{"formula": "MoPdSe4", "sg": "P21/c", "xc": "SevenNet-0 (machine-learned potential)", "shear modulus (VRH average) [GPa]": 19.36, "VRH-averaged elastic modulus E [GPa]": 53.74, "isotropic Poisson ratio (VRH)": 0.388, "vL (polycrystal) [km/s]": 3.856, "transverse sound velocity vt of the polycrystalline aggregate [km/s]": 1.650, "Debye temperature (elastic) [K]": 203.9}
{"formula": "CsKMgPb", "sg": "P21/m", "xc": "PET-OMAD-S (machine-learned potential)", "shear modulus (VRH average) [GPa]": 5.68, "VRH-averaged elastic modulus E [GPa]": 14.37, "isotropic Poisson ratio (VRH)": 0.264, "vL (polycrystal) [km/s]": 2.130, "transverse sound velocity vt of the polycrystalline aggregate [km/s]": 1.206, "Debye temperature (elastic) [K]": 114.1}
{"formula": "Hg4Zn3Se2Te5", "sg": "R3m", "xc": "PET-OMat-S (machine-learned potential)", "shear modulus (VRH average) [GPa]": 16.11, "VRH-averaged elastic modulus E [GPa]": 42.43, "single-crystal elastic constant C11 [GPa]": 61.79, "single-crystal elastic constant C12 [GPa]": 26.76, "single-crystal elastic constant C13 [GPa]": 24.02, "single-crystal elastic constant C33 [GPa]": 74.60}
{"formula": "Y3ScGa4", "sg": "Im-3m", "xc": "PET-OMAD-S (machine-learned potential)", "shear modulus (VRH average) [GPa]": 34.38, "VRH-averaged elastic modulus E [GPa]": 88.65, "single-crystal elastic constant C11 [GPa]": 91.58, "single-crystal elastic constant C12 [GPa]": 59.39, "single-crystal elastic constant C44 [GPa]": 56.81, "isotropic Poisson ratio (VRH)": 0.289}
{"formula": "SnPtS4", "sg": "C2/m", "case": "cell parameters taken from SnPtSe4", "xc": "rev-vdW-DF2", "shear modulus (VRH average) [GPa]": 18.54, "VRH-averaged elastic modulus E [GPa]": 41.58, "isotropic Poisson ratio (VRH)": 0.121}
{"formula": "CoNiAl5", "sg": "R3m", "xc": "PET-OMat-S (machine-learned potential)", "shear modulus (VRH average) [GPa]": 48.02, "VRH-averaged elastic modulus E [GPa]": 125.7, "single-crystal elastic constant C11 [GPa]": 163.0, "single-crystal elastic constant C12 [GPa]": 88.65, "single-crystal elastic constant C13 [GPa]": 62.45, "single-crystal elastic constant C33 [GPa]": 234.4}
{"formula": "Zr2PdAu3Al2", "sg": "P3m1", "xc": "MACE-MPA-0 (machine-learned potential)", "shear modulus (VRH average) [GPa]": 55.25, "VRH-averaged elastic modulus E [GPa]": 145.6, "single-crystal elastic constant C11 [GPa]": 202.6, "single-crystal elastic constant C12 [GPa]": 111.6, "single-crystal elastic constant C13 [GPa]": 77.51, "single-crystal elastic constant C33 [GPa]": 262.3}
{"formula": "Cd3Zn3S2Se4", "sg": "Cm", "xc": "MACE-MPA-0 (machine-learned potential)", "shear modulus (VRH average) [GPa]": 19.24, "VRH-averaged elastic modulus E [GPa]": 51.23, "isotropic Poisson ratio (VRH)": 0.331, "vL (polycrystal) [km/s]": 3.928, "transverse sound velocity vt of the polycrystalline aggregate [km/s]": 1.975, "Debye temperature (elastic) [K]": 223.7}